Calculated properties

1. YbNiN (space group P42/mmc, tetragonal): r2SCAN meta-GGA (remark: the magnetic order is undecided) largest atomic moment 0.13 μB, magnetisation 0.00 T, size of the spin polarisation at Fermi level 29 %, lead of parallel spins over the best other order -0.1 meV per magnetic atom
2. Lu2YCu (space group P4/mmm, tetragonal): r2SCAN meta-GGA (remark: the magnetic order is undecided) largest atomic moment 0.23 μB, magnetisation 0.08 T, size of the spin polarisation at Fermi level 2 %, lead of parallel spins over the best other order 1 meV per magnetic atom
3. Nb3AsTeI5 (space group Pm, monoclinic): r²SCAN+rVV10 largest atomic moment 0.39 μB, magnetisation 0.00 T
4. Li3Ir2 (space group R-3m): DFT (PBEsol) (remark: the magnetic order is undecided) largest atomic moment 0.17 μB, magnetisation 0.00 T, size of the spin polarisation at Fermi level 0.0 %, lead of parallel spins over the best other order -1 meV per magnetic atom